DFT results

At the r2SCAN+rVV10 level, lutetium replacing tungsten (LuW) (6-fold site) in W2La2O9 in P-1, no. 2 (substituted fraction x = 1/4) (remark: doubtful: it includes the strain energy of another functional's geometry) shows a substitution energy E_sub of 4.20 eV.

At the SevenNet-0 (machine-learned potential) level, gallium replacing germanium (GaGe) in MoTi2Ge2Si4 in C222, no. 21 (substituted fraction x = 1/8) shows a substitution energy E_sub of 0.01 eV.

At the DFT-PBEsol level, a palladium substitutional (PdRu) in ruthenium in Fm-3m, no. 225 (substituted fraction x = 1/27) shows a substitution energy E_sub of 0.19 eV.

At the r2SCAN+D3(BJ)-ATM level, lutetium replacing strontium (LuSr) in strontium orthostannate in P42/ncm, no. 138 (substituted fraction x = 1/8) shows a substitution energy E_sub of 0.58 eV.

According to OFR2, I substituting for Te in SrPdTe in P63/mmc (1 in 18) (remark: doubtful: it includes the strain energy of another functional's geometry) has a substitution energy E_sub of 1.40 eV.

According to DFT-PBEsol, iron replacing vanadium (Fe_V) (4-fold site) in V3C2 in Cmcm, no. 63 (substituted fraction x = 1/18) has a substitution energy E_sub of 1.26 eV.

At the DFT-HSE06 level, Cd substituting for V in FeV2O4 in Fd-3m (1 in 8) (remark: doubtful: it includes the strain energy of another functional's geometry) shows a substitution energy E_sub of 4.51 eV.

At the DFT-r2SCAN level, vanadium replacing strontium in distrontium cuprate in Immm, no. 71 (substituted fraction x = 1/10) (remark: doubtful: the cells may be in different spin or electronic states, so their differences needn't come from the stated change) shows a substitution energy E_sub of 0.93 eV.

According to DFT-r2SCAN, indium replacing cadmium (InCd) in stannite-type SnCdCu2Te4 (substituted fraction x = 1/4) has a substitution energy E_sub of 0.51 eV.

According to optB88-vdW, silicon replacing gallium (SiGa) (site 1 of 3) in Ga3In3Sc2N8 in P3m1, no. 156 (substituted fraction x = 1/12) (remark: doubtful: it includes the strain energy of another functional's geometry) has a substitution energy E_sub of -0.65 eV.

According to DFT-r2SCAN, carbon replacing nitrogen (CN) in Y2NO in R-3m, no. 166 (substituted fraction x = 1/7) has a substitution energy E_sub of 2.10 eV.

According to PET-MAD-S 1.6+D3(BJ) (machine-learned potential), Ta substituting for Zn in LiNbO3-type ZnSnO3 in R3c (1 in 8) has a substitution energy E_sub of -0.62 eV.

At the DFT-PBEsol level, tellurium replacing sulfur (TeS) in barium disulfide in C2/c, no. 15 (substituted fraction x = 1/16) shows a substitution energy E_sub of 0.80 eV.

At the DFT-r2SCAN level, silver replacing gold (AgAu) in AuHf2N in P63/mmc, no. 194 (substituted fraction x = 1/8) shows a substitution energy E_sub of 1.00 eV.

At the DFT-HSE06 level, thallium replacing gallium (TlGa) in GaZnHf4 in P4/mcc, no. 124 (substituted fraction x = 1/4) shows a substitution energy E_sub of 1.80 eV.

At the SCAN+rVV10 level, scandium replacing palladium (ScPd) in Cu3Au-type Cu3Pd (substituted fraction x = 1/8) (remark: doubtful: it includes the strain energy of another functional's geometry) shows a substitution energy E_sub of -0.08 eV.

At the PET-OMat-S (machine-learned potential) level, B substituting for Si in Mg2SiO4 in P-3m1 (1 in 6) shows a substitution energy E_sub of 3.33 eV.

According to MACE-MPA-0 (machine-learned potential), ruthenium replacing palladium (RuPd) (site 2 of 2) in D022 Pd3Nb (substituted fraction x = 1/27) has a substitution energy E_sub of 0.84 eV.

According to DFT-r2SCAN, copper replacing nickel (CuNi) (site 3 of 3) in Ni6PdCo in Cmmm, no. 65 (substituted fraction x = 1/24) has a substitution energy E_sub of 0.24 eV.

According to PET-OMat-S (machine-learned potential), Nb substituting for Mg in AlB2-type MgB2 in P6/mmm (1 in 8) has a substitution energy E_sub of -1.80 eV.

According to DFT-PBEsol, sodium replacing calcium (NaCa) (next to 12 Au and 2 Ca) in BiAu3Ca2 in P6/mmm, no. 191 (substituted fraction x = 1/12) has a substitution energy E_sub of 1.88 eV.

At the DFT-HSE06 level, silicon replacing arsenic (SiAs) in AsNbO4 in P-1, no. 2 (substituted fraction x = 1/6) (remark: doubtful: it includes the strain energy of another functional's geometry) shows a substitution energy E_sub of -1.40 eV.

At the DFT-PBEsol level, gallium replacing gold (GaAu) in InAuNiRh in F-43m, no. 216 (substituted fraction x = 1/8) shows a substitution energy E_sub of -1.37 eV.

According to DFT (LDA), P substituting for Te (3-fold site) in Mo3Te4 in R-3 (1 in 16) has a substitution energy E_sub of 0.82 eV.

At the DFT (LDA) level, phosphorus replacing boron (PB) in Pt6Sr2BSb in R-3m, no. 166 (substituted fraction x = 1/4) (remark: doubtful: it includes the strain energy of another functional's geometry) shows a substitution energy E_sub of 0.48 eV.

According to r2SCAN+D3(BJ), mercury replacing silver (HgAg) (site 2 of 2) in Ag3PdSc3O8 in C2/m, no. 12 (substituted fraction x = 1/6) has a substitution energy E_sub of 0.33 eV.

According to r2SCAN+rVV10, tantalum replacing vanadium (Ta_V) in pseudolyonsite (copper(II) orthovanadate) (substituted fraction x = 1/4) (remark: not the ground state; doubtful: it includes the strain energy of another functional's geometry) has a substitution energy E_sub of -0.98 eV.

At the DFT-HSE06 level, tantalum replacing titanium (TaTi) (site 2 of 2) in Bi4Ti3Ca in Fmmm, no. 69 (substituted fraction x = 1/12) shows a substitution energy E_sub of 0.88 eV.

According to SOGGA, tantalum replacing chromium (TaCr) in trichromium silicide in Pm-3n, no. 223 (substituted fraction x = 1/24) (remark: doubtful: it includes the strain energy of another functional's geometry) has a substitution energy E_sub of 0.69 eV.

According to DFT-HSE06, indium replacing calcium (InCa) in tetracalcium trialuminate in I-43m, no. 217 (substituted fraction x = 1/8) (remark: doubtful: it includes the strain energy of another functional's geometry) has a substitution energy E_sub of 4.69 eV.

According to DFT-PBEsol, palladium replacing cobalt (PdCo) (site 2 of 2) in Al6Ni3Co2Rh in Amm2, no. 38 (substituted fraction x = 1/4) has a substitution energy E_sub of -0.27 eV.

At the MACE-MPA-0 (machine-learned potential) level, Ga substituting for Zn in Zn2Sn2PSb3 in C2 (1 in 8) shows a substitution energy E_sub of -0.05 eV.